Computed values

PBEsol run on Tl5BiTe4, (110) film, about 9 Å thick (on the ordered crystal's own axes) finished: a-axis lattice constant = 8.007 Å, cell parameter along the b axis = 10.19 Å, average nearest-neighbour interatomic distance = 3.075 Å, out-of-plane distance between the outermost atoms = 7.974 Å